CsAgPuS3 (space group Cmcm) by r2SCAN+rVV10 => per-atom electron population of the occupied Cs(5p) states 6.0, barycentre of the filled part of the Cs 5p band referenced to the valence band edge E_v -8.13 eV, per-atom electron population of the occupied Ag(4d) states 9.7, barycentre of the filled part of the Ag 4d band referenced to the valence band edge E_v -3.98 eV, per-atom electron population of the occupied Pu(6d) states 2.4, per-atom electron population of the occupied Pu(5f) states 5.1
monoclinic C₁₀H₆AgNO₂ (space group C2/c) by r2SCAN+rVV10 => per-atom electron population of the occupied Ag(4d) states 9.9, barycentre of the filled part of the Ag 4d band referenced to the valence band edge E_v -2.09 eV, per-atom electron population of the occupied C(2p) states 2.6, barycentre of the filled part of the C 2p band referenced to the valence band edge E_v -5.65 eV, per-atom electron population of the occupied O(2p) states 4.7, barycentre of the filled part of the O 2p band referenced to the valence band edge E_v -4.03 eV
monoclinic RbKFeCl₄ (space group P2₁) by r2SCAN+U+rVV10 => per-atom electron population of the occupied Rb(4p) states 6.0, barycentre of the filled part of the Rb 4p band referenced to the valence band edge E_v -9.88 eV, per-atom electron population of the occupied K(3p) states 6.0, barycentre of the filled part of the K 3p band referenced to the valence band edge E_v -12.58 eV, per-atom electron population of the occupied Fe(3d) states 6.2, barycentre of the filled part of the Fe 3d band referenced to the valence band edge E_v -3.65 eV
trigonal Cs₂MgMnH₆ (space group P3̄m1) by r2SCAN meta-GGA => per-atom electron population of the occupied Cs(5p) states 6.0, barycentre of the filled part of the Cs 5p band referenced to the valence band edge E_v -10.03 eV, per-atom electron population of the occupied Mn(3d) states 6.1, barycentre of the filled part of the Mn 3d band referenced to the valence band edge E_v -1.49 eV, per-atom electron population of the occupied H(1s) states 1.5, barycentre of the filled part of the H 1s band referenced to the valence band edge E_v -4.13 eV
Cu8GaAl2 (space group C2/m) by r2SCAN meta-GGA => per-atom electron population of the occupied Al(3p) states 2.7, barycentre of the filled part of the Al 3p band referenced to the Fermi energy -4.26 eV
Sr2Pt4Ge3Si (space group P-4m2) by r2SCAN meta-GGA => per-atom electron population of the occupied Si(3p) states 2.9, barycentre of the filled part of the Si 3p band referenced to the Fermi energy -3.57 eV
rhombohedral Ti (space group R3̄m) by r2SCAN meta-GGA => per-atom electron population of the occupied Ti(3d) states 2.9, barycentre of the filled part of the Ti 3d band referenced to the Fermi energy -1.31 eV
triclinic La₄Zr₃O₁₂ (space group P1) by r2SCAN meta-GGA => per-atom electron population of the occupied O(2p) states 4.8, barycentre of the filled part of the O 2p band referenced to the valence band edge E_v -1.58 eV
tetragonal Mg₃Rh₂Pt (space group P4/mmm) by r2SCAN meta-GGA => per-atom electron population of the occupied Rh(4d) states 8.9, barycentre of the filled part of the Rh 4d band referenced to the Fermi energy -1.76 eV, per-atom electron population of the occupied Pt(5d) states 9.4, barycentre of the filled part of the Pt 5d band referenced to the Fermi energy -3.15 eV
La3Pt4Zn4 (space group Immm) by r2SCAN meta-GGA => per-atom electron population of the occupied La(5d) states 2.3, barycentre of the filled part of the La 5d band referenced to the Fermi energy -2.97 eV, per-atom electron population of the occupied La(4f) states 0.2, barycentre of the filled part of the La 4f band referenced to the Fermi energy -2.25 eV, per-atom electron population of the occupied Pt(5d) states 9.1, barycentre of the filled part of the Pt 5d band referenced to the Fermi energy -3.34 eV
Ba3Ag2Sn4 (space group C2/m) by r2SCAN meta-GGA => per-atom electron population of the occupied Ba(5p) states 6.0, barycentre of the filled part of the Ba 5p band referenced to the Fermi energy -13.85 eV, per-atom electron population of the occupied Ag(4d) states 9.8, barycentre of the filled part of the Ag 4d band referenced to the Fermi energy -4.81 eV, per-atom electron population of the occupied Sn(5s) states 1.6, barycentre of the filled part of the Sn 5s band referenced to the Fermi energy -7.15 eV
orthorhombic CaMn₅O₇ (space group Cmcm) by r2SCAN+U => per-atom electron population of the occupied Mn(3d) states 5.1, barycentre of the filled part of the Mn 3d band referenced to the Fermi energy -3.65 eV, per-atom electron population of the occupied O(2p) states 5.2, barycentre of the filled part of the O 2p band referenced to the Fermi energy -4.18 eV
rhombohedral YCr(BO₃)₂ (space group R3̄) by r2SCAN+U => per-atom electron population of the occupied O(2p) states 4.9, barycentre of the filled part of the O 2p band referenced to the valence band edge E_v -3.59 eV
NiCO3 (space group R-3c) by r2SCAN+U => per-atom electron population of the occupied Ni(3d) states 8.2, barycentre of the filled part of the Ni 3d band referenced to the valence band edge E_v -2.40 eV, per-atom electron population of the occupied C(2p) states 1.4, barycentre of the filled part of the C 2p band referenced to the valence band edge E_v -6.54 eV, per-atom electron population of the occupied O(2p) states 4.8, barycentre of the filled part of the O 2p band referenced to the valence band edge E_v -3.77 eV
monoclinic Li₃La₂CeS₆ (space group C2/m) by r2SCAN meta-GGA => per-atom electron population of the occupied S(3p) states 4.8, barycentre of the filled part of the S 3p band referenced to the valence band edge E_v -3.18 eV
Rb2SbO(OH)5 (space group P-1) by r2SCAN meta-GGA => per-atom electron population of the occupied O(2p) states 5.1, barycentre of the filled part of the O 2p band referenced to the valence band edge E_v -2.46 eV, per-atom electron population of the occupied H(1s) states 0.3, barycentre of the filled part of the H 1s band referenced to the valence band edge E_v -5.73 eV
rhombohedral LaIn₂GaI₆ (space group R3) by r2SCAN+rVV10 => per-atom electron population of the occupied Ga(4s) states 1.9, barycentre of the filled part of the Ga 4s band referenced to the valence band edge E_v -3.63 eV, per-atom electron population of the occupied Ga(4p) states 1.1, per-atom electron population of the occupied I(5p) states 5.2, barycentre of the filled part of the I 5p band referenced to the valence band edge E_v -2.14 eV
Rb2Th(BO3)2 (space group R-3m) by r2SCAN meta-GGA => per-atom electron population of the occupied Rb(4p) states 6.0, barycentre of the filled part of the Rb 4p band referenced to the valence band edge E_v -9.44 eV, per-atom electron population of the occupied Th(6d) states 1.5, barycentre of the filled part of the Th 6d band referenced to the valence band edge E_v -3.47 eV, per-atom electron population of the occupied Th(5f) states 0.7, barycentre of the filled part of the Th 5f band referenced to the valence band edge E_v -2.26 eV
TaICl3 (space group Immm) by r2SCAN+rVV10 => per-atom electron population of the occupied Ta(5d) states 3.6, per-atom electron population of the occupied I(5p) states 5.2, barycentre of the filled part of the I 5p band referenced to the valence band edge E_v -1.78 eV, per-atom electron population of the occupied Cl(3p) states 5.3, barycentre of the filled part of the Cl 3p band referenced to the valence band edge E_v -3.48 eV
CoAsS (space group Pca21) by r2SCAN meta-GGA => per-atom electron population of the occupied S(3p) states 4.4, barycentre of the filled part of the S 3p band referenced to the valence band edge E_v -4.10 eV
La2Ni3Rh (space group R-3m) by r2SCAN meta-GGA => per-atom electron population of the occupied Rh(4d) states 8.3, barycentre of the filled part of the Rh 4d band referenced to the Fermi energy -2.69 eV
monoclinic CsRbAgAs (space group P2₁/m) by r2SCAN+rVV10 => per-atom electron population of the occupied As(4s) states 1.8, barycentre of the filled part of the As 4s band referenced to the valence band edge E_v -9.50 eV, per-atom electron population of the occupied As(4p) states 4.6, barycentre of the filled part of the As 4p band referenced to the valence band edge E_v -1.01 eV
trigonal RbNaZrBr₆ (space group P3̄1c) by r2SCAN+rVV10 => per-atom electron population of the occupied Rb(4p) states 6.0, barycentre of the filled part of the Rb 4p band referenced to the valence band edge E_v -8.87 eV, per-atom electron population of the occupied Zr(4d) states 2.4, per-atom electron population of the occupied Br(4p) states 5.5, barycentre of the filled part of the Br 4p band referenced to the valence band edge E_v -1.10 eV
tetragonal Ni₂AgGa₂ (space group P4/mbm) by r2SCAN meta-GGA => per-atom electron population of the occupied Ni(3d) states 8.9, barycentre of the filled part of the Ni 3d band referenced to the Fermi energy -1.95 eV, per-atom electron population of the occupied Ag(4d) states 9.8, barycentre of the filled part of the Ag 4d band referenced to the Fermi energy -5.26 eV, per-atom electron population of the occupied Ga(4s) states 1.2, barycentre of the filled part of the Ga 4s band referenced to the Fermi energy -7.45 eV